Within rVV10, TiCr2S6 [C2/m] is found to have a density of states within about 0.4 eV of the Fermi level of 0.532 states/eV per atom, a spin polarisation near the Fermi level of 68.87 % and a largest spin moment on one atom of 2.265 μB.

A Ge dopant on a Si site (site 3 of 3) in Mn3Fe8Si5 [Pm-3m] (10% Ge doping) was studied in MS-PBEl, where its density of states within about 0.4 eV of the Fermi level equals 0.513 states/eV per atom, its spin polarisation near the Fermi level equals 97.13 %, its net spin moment of the cell equals 18 μB and its largest spin moment on one atom equals 2.793 μB.

Within MS-B86bl, PdPt5B4 [C2] is found to have a density of states within about 0.4 eV of the Fermi level of 0.145 states/eV per atom and an energy of mixing from Pt3B2 and Pd3B2 in the R-3c structure of -8.326 meV/atom.

TaWN [P31m] was studied in HSEsol, where its density of states within about 0.4 eV of the Fermi level equals 0.327 states/eV per atom.